crystal & case & theory & remark & result \\
\hline
4H-SiC & chromium substitutional on silicon (Cr(Si)), 4H polytype, charge +1, spin 1/2, on the hexagonal site of Si, about C1 symmetry, nucleus: Si with 4 C at 1.87 to 1.91 Å, 3.1 Å from the atom with the most spin, the higher in isotropic coupling's size of 2 such & r2SCAN on HSE06 geometries & the isotropic part lacks core polarization & isotropic part of the ²⁹Si hyperfine tensor -18.4 MHz; anisotropic part b of the silicon-29 hyperfine interaction (where A∥ = a + 2b) -2.18 MHz \\
Ag on W's site in amorphous W4N & mean over sites & RPBE on r2SCAN geometries & not checked against measurements; a learned potential made the glass & E_sub (vs. bulk Ag and bulk W) 1.73 eV \\